Computed values

[PET-OMAD-S (machine-learned potential)] SiPdGe (space group P31m, #157): modulus of rigidity (Hill average) = 37.89 GPa, E_Hill = 101.9 GPa, Poisson's ratio (Hill) = 0.345, polycrystalline longitudinal sound velocity = 4.731 km/s, polycrystalline transverse sound velocity = 2.303 km/s, θ_D from elastic constants = 305.4 K
[PET-OMat-S+D3(BJ) (machine-learned potential)] ordered InP₀.₅As₀.₅ (space group Cm, #8): modulus of rigidity (Hill average) = 27.95 GPa, E_Hill = 72.39 GPa, Poisson's ratio (Hill) = 0.295, theoretical Vickers hardness (H_v, empirical model) = 4.220 GPa, polycrystalline longitudinal sound velocity = 4.319 km/s, polycrystalline transverse sound velocity = 2.329 km/s
[MACE-MPA-0 (machine-learned potential)] ErCoCuB2 (space group I-4m2): modulus of rigidity (Hill average) = 88.20 GPa, E_Hill = 222.5 GPa, c11 = 279.2 GPa, c12 = 112.1 GPa, c13 = 107.6 GPa, c33 = 202.3 GPa
[DFT (PBEsol)] ThSbS (space group P4/nmm, #129): modulus of rigidity (Hill average) = 49.28 GPa, E_Hill = 125.8 GPa, c11 = 145.4 GPa, c12 = 93.13 GPa, c13 = 47.00 GPa, c33 = 179.2 GPa
[PET-OMAD-S (machine-learned potential)] MoB2 (space group P63/mmc): modulus of rigidity (Hill average) = 200.4 GPa, E_Hill = 482.6 GPa, c11 = 480.4 GPa, c12 = 161.9 GPa, c13 = 104.5 GPa, c33 = 777.3 GPa; vs observed: MoB2 (phase not stated): Young's modulus = 569 GPa
[SevenNet-l3i5 (machine-learned potential)] TiNb₃Ru₄ (space group Cmmm, #65): modulus of rigidity (Hill average) = 30.78 GPa, E_Hill = 88.58 GPa
[MACE-MPA-0 (machine-learned potential)] BaPbSn₂O₆ (space group P4/mmm, #123): modulus of rigidity (Hill average) = 79.00 GPa, E_Hill = 198.8 GPa, c11 = 241.8 GPa, c12 = 85.85 GPa, c13 = 82.47 GPa, c33 = 248.3 GPa
[RPBE] CdHg₂Te₃ (space group Imm2, #44) (remark: doubtful): modulus of rigidity (Hill average) = 13.96 GPa, E_Hill = 37.31 GPa, Poisson's ratio (Hill) = 0.337, polycrystalline longitudinal sound velocity = 2.911 km/s, polycrystalline transverse sound velocity = 1.445 km/s, θ_D from elastic constants = 144.8 K
[PET-OMAD-S+D3(BJ) (machine-learned potential)] Hg₇S₄Se₃ (space group R3m, #160): modulus of rigidity (Hill average) = 12.22 GPa, E_Hill = 34.31 GPa, c11 = 80.98 GPa, c12 = 50.20 GPa, c13 = 45.76 GPa, c33 = 88.32 GPa
[PET-OMAD-S+D3(BJ) (machine-learned potential)] PbCdI4 (space group P3m1): modulus of rigidity (Hill average) = 9.01 GPa, E_Hill = 23.68 GPa, c11 = 33.72 GPa, c12 = 16.68 GPa, c13 = 14.53 GPa, c33 = 32.30 GPa
[GFN1-xTB (tight binding)] CSi₃ (space group P4̄m2, #115): modulus of rigidity (Hill average) = 67.27 GPa, E_Hill = 171.9 GPa, c11 = 221.1 GPa, c12 = 73.86 GPa, c13 = 94.67 GPa, c33 = 192.3 GPa
[PET-OMAD-S (machine-learned potential)] In4AsP3 (space group Cc): modulus of rigidity (Hill average) = 28.69 GPa, E_Hill = 74.47 GPa, max. Γ phonon freq. (computed cell) = 322.3 1/cm, total energy with respect to the Cm configuration with 42% unlike-atom pairs = -0.499 meV/atom
[DFT (LDA)] ordered RbBr₀.₅I₀.₅ (space group P4/mmm, #123), on the lattice of Cs2BrI: modulus of rigidity (Hill average) = 7.71 GPa, E_Hill = 19.64 GPa, c11 = 34.09 GPa, c12 = 4.56 GPa, c13 = 4.86 GPa
[PET-OMat-S (machine-learned potential)] SmLaSb₂Te₂ (space group P4mm, #99): modulus of rigidity (Hill average) = 15.69 GPa, E_Hill = 42.88 GPa, c11 = 95.07 GPa, c12 = 48.24 GPa, c13 = 27.04 GPa, c33 = 90.76 GPa
[EAM (force field)] PdAu₇ (space group Fm3̄m, #225): modulus of rigidity (Hill average) = 30.49 GPa, E_Hill = 86.32 GPa, c11 = 192.4 GPa, c12 = 159.9 GPa, c44 = 46.42 GPa, Poisson's ratio (Hill) = 0.416
[PET-MAD-S 1.6 (machine-learned potential)] TaMo2N3 (space group P63/mmc): modulus of rigidity (Hill average) = 177.1 GPa, E_Hill = 442.3 GPa, energy relative to the P6̄m2 ordering = -5.110 meV/atom
[DFT (PBE)] cubic PbTiO3 (space group Pm-3m): modulus of rigidity (Hill average) = 92.23 GPa, E_Hill = 234.9 GPa, c11 = 281.4 GPa, c12 = 118.5 GPa, c44 = 100.2 GPa; vs observed: C11 = 234 GPa (cubic paraelectric, 783 K), C44 = 62 GPa (cubic paraelectric, 783 K); PbTiO3 (P4mm): Young's modulus = 81 GPa (298 K)
[SevenNet-l3i5 (machine-learned potential)] Ba₂TiCrO₆ (space group P4/mmm, #123): modulus of rigidity (Hill average) = 81.07 GPa, E_Hill = 206.4 GPa, c11 = 241.2 GPa, c12 = 110.8 GPa, c13 = 110.1 GPa, c33 = 222.4 GPa
[DFT (PBE)] ordered Ge₀.₅Si₀.₅O₂ (space group P4̄2₁m, #113): modulus of rigidity (Hill average) = 156.7 GPa, E_Hill = 384.4 GPa, c11 = 317.7 GPa, c12 = 149.9 GPa, c13 = 165.9 GPa
[PET-OMat-S (machine-learned potential)] MnPtPdNi (space group Pmmm, #47): modulus of rigidity (Hill average) = 73.77 GPa, E_Hill = 191.0 GPa, Poisson's ratio (Hill) = 0.294, polycrystalline longitudinal sound velocity = 4.515 km/s, polycrystalline transverse sound velocity = 2.437 km/s, θ_D from elastic constants = 337.1 K
[DFT (PBEsol)] Cd₆SSe₅ (space group P3m1, #156): modulus of rigidity (Hill average) = 15.28 GPa, E_Hill = 41.83 GPa, c11 = 74.58 GPa, c12 = 45.29 GPa, c13 = 38.60 GPa
[SevenNet-0 (machine-learned potential)] Zr₂TiN₃ (space group P2₁/m, #11): modulus of rigidity (Hill average) = 109.2 GPa, E_Hill = 288.6 GPa
[MEAM (force field)] MnCoFe₆ (space group Pmm2, #25): modulus of rigidity (Hill average) = 53.96 GPa, E_Hill = 146.8 GPa
[PET-OMat-S (machine-learned potential)] Ga₃In₂PAs₄ (space group R3m, #160): modulus of rigidity (Hill average) = 31.12 GPa, E_Hill = 78.60 GPa, c11 = 99.43 GPa, c12 = 34.48 GPa, c13 = 28.70 GPa, c33 = 114.6 GPa